Calculations on CaAl3Zn (I4mm) (on the lattice of CaMg3Zn) with HSE06 yield a N(E) within ~0.2 eV of EF of 0.265 states/eV per atom.
Calculations on Ir₂PtNi (I-4m2) (in the Ir₂CoNi lattice) with PBEsol yield a N(E) within ~0.2 eV of EF of 0.970 states/eV per atom, an average electron speed at the Fermi level of 4.011 10⁵ m/s and a largest atomic spin magnetic moment of 0.000 μB.
With BLYP, we obtain for RuGe₂ (C2/m) (+0.5% uniaxial strain parallel to [100]) a N(E) within ~0.2 eV of EF of 0.332 states/eV per atom, a total energy per atom referenced to zero strain of 0.176 meV atom⁻¹ and a uniaxial stress σ (positive in tension) of 0.897 GPa.
Calculations on ordered Ba₀.₅Sr₁.₅Zn (P4mm) with HSE06 yield a N(E) within ~0.2 eV of EF of 0.838 states/eV per atom, a Voigt–Reuss–Hill shear modulus of 11.73 GPa, a Young's modulus (Voigt–Reuss–Hill average) of 28.30 GPa, an elastic tensor component C11 of 38.87 GPa, an elastic tensor component C12 of 4.64 GPa and an elastic tensor component C13 of 8.23 GPa.
With r2SCAN, we obtain for B₅N₃As₂ (Imm2) a N(E) within ~0.2 eV of EF of 0.025 states/eV per atom, a Voigt–Reuss–Hill shear modulus of 178.5 GPa, a Young's modulus (Voigt–Reuss–Hill average) of 419.6 GPa, a Poisson's ratio νH in the Hill approximation of 0.175, a polycrystalline longitudinal sound velocity of 9.835 km/s and a transverse acoustic velocity vT in polycrystalline form of 6.170 km/s.
With TM, we obtain for FeBi₂ (I4/mcm) a N(E) within ~0.2 eV of EF of 0.752 states/eV per atom, a degree of spin polarisation around EF of -52.30 % and a largest atomic spin magnetic moment of 2.552 μB.
Calculations on La₂Ag₃Zn (Cm) with LDA yield a N(E) within ~0.2 eV of EF of 0.797 states/eV per atom.
Calculations on Hf₄C₃O (Cmmm) with r2SCAN+rVV10 yield a N(E) within ~0.2 eV of EF of 0.205 states/eV per atom.
Calculations on Hf2Ti2CN3 (P3m1) with HSE06 yield a N(E) within ~0.2 eV of EF of 0.233 states/eV per atom.
With r2SCAN, we obtain for Sr₂Fe₂OSe₂F₂ (I4/mmm) (at 4 GPa) (remark: doubtful: two programs disagree under PBEsol) a N(E) within ~0.2 eV of EF of 0.228 states/eV per atom and a degree of spin polarisation around EF of -99.77 %.
Calculations on ordered Ta₂W₀.₅Mo₀.₅ (P4/mmm) with r2SCAN+rVV10 yield a N(E) within ~0.2 eV of EF of 0.919 states/eV per atom.
With PBEsol, we obtain for HfAuAl (P6₃/mmc) a N(E) within ~0.2 eV of EF of 0.797 states/eV per atom, a Voigt–Reuss–Hill shear modulus of 56.42 GPa, a Young's modulus (Voigt–Reuss–Hill average) of 149.5 GPa, an elastic tensor component C11 of 255.2 GPa, an elastic tensor component C12 of 97.11 GPa and an elastic tensor component C13 of 121.5 GPa.
Calculations on PtSb2 (Fm-3m) with r2SCAN yield a N(E) within ~0.2 eV of EF of 0.308 states/eV per atom.
Calculations on Mo₂W₅ (R-3m) (in the Ta₂W₅ lattice) with PBEsol yield a N(E) within ~0.2 eV of EF of 0.519 states/eV per atom.
Calculations on ZnPSe (Pmn2₁) (in the CoPSe lattice) with LDA yield a N(E) within ~0.2 eV of EF of 0.320 states/eV per atom.
With r2SCAN, we obtain for Ti₄IrCu (P4/mmm) a N(E) within ~0.2 eV of EF of 0.501 states/eV per atom.